At the r²SCAN level, a Zn atom (neighbours O at 1.85, 1.91 and 2.02 Å; H at 1.76 Å; nearest metal Zn at 2.85 Å; 1.76 Å from the defect) at interstitial H (charge 0; as H on metal; nearest metals Zn at 1.8 Å, Zn at 1.8 Å, Ga at 2.4 Å, Ga at 2.7 Å and Zn at 3.0 Å) in amorphous In-Ga-Zn oxide (In:Ga:Zn = 1:3:6) (remark: a learned potential made the glass; the structure isn't a minimum in HSE06; this form is never the stable one in HSE06) shows a spin-up minus spin-down s-electron count in the atomic PAW sphere of -0.010 electrons, a p-orbital spin population in the atom's PAW sphere of 0.014 electrons and a net spin of d character in the atom's projector augmented-wave sphere of 0.056 electrons.